{"compound": "I-42m Cu2HgSiTe4(001) on Fm-3m SnTe(100)", "method": "r²SCAN+rVV10", "W_sep [J/m2]": 0.495, "shortest nearest-neighbour distance across the interface [angstrom]": 2.63, "interface dipole [eV]": 0.180}
{"compound": "RbLaS₂(101̄4) [R3̄m] deposited on CuGaS₂(110) [I4̄2d]", "method": "r²SCAN+rVV10", "W_sep [J/m2]": 0.541, "shortest nearest-neighbour distance across the interface [angstrom]": 2.30, "interface dipole [eV]": -1.80}